DFT results

Calculations on BeCu2GeTe3Se [P1] with r2SCAN+D3(BJ) yield a cell volume per atom of 24 Å³ per atom.